* monoclinic zirconium(IV) oxide (space group #14), Y-Cl pair (Y_Zr–Cl_O), charge +1, spin 1/2, on the O site with 3 Zr at a mean 2.09 Å, about C1 symmetry, nucleus: Cl with 2 O at 2.37 to 2.70 Å, 3 Zr at 2.47 to 3.03 Å and 1 Y at 2.74 Å, part of the defect, 2.37 Å from the atom with the most spin: hybrid DFT (HSE06) (remark: this charge is never the stable one; the sign means little, as η is near 1) quadrupole coupling eQVzz/h of ³⁵Cl -19.1 MHz, field-gradient asymmetry η 0.96